DFT results

r2SCAN+rVV10 run on free-standing (110) slab of monoclinic (P21/c) HfO2 with 8 cation layers, peroxo groups on both surfaces from 3 additional O per 38 Å² on each (remark: not checked against measurements) finished: layer-resolved ECoN averaged over both slab faces, cation layer 1 from the surface = 6.4, layer-resolved ECoN averaged over both slab faces, cation layer 2 from the surface = 7.5, layer-resolved ECoN averaged over both slab faces, cation layer 3 from the surface = 6.7, layer-resolved ECoN averaged over both slab faces, cation layer 4 from the surface = 6.7
r2SCAN+rVV10 run on freestanding (100)-oriented antipolar Pbca Hf0.5Zr0.5O2 thin film with a thickness of 6 cation layers, clean slab, Hf and Zr on alternating planes, indexed to a 10.0 × 5.2 × 5.1 Å bulk cell (remark: not checked against measurements) finished: layer-resolved ECoN averaged over both slab faces, cation layer 1 from the surface = 5.4, layer-resolved ECoN averaged over both slab faces, cation layer 2 from the surface = 6.8, layer-resolved ECoN averaged over both slab faces, cation layer 3 from the surface = 6.9